r2SCAN with spin-orbit coupling, ΔSCF scaled to measurement gives KBaScGe2O7 (P-1) an energy of Pb²⁺'s A band in absorption of 4.96 eV.
r2SCAN with spin-orbit coupling, ΔSCF scaled to measurement gives BaSi2O5 (barium disilicate) (Pmn2_1, No. 31) (ion: Pb2+) an energy of Pb²⁺'s A band in absorption of 5.25 eV and an energy of Pb²⁺'s emission of 3.67 eV.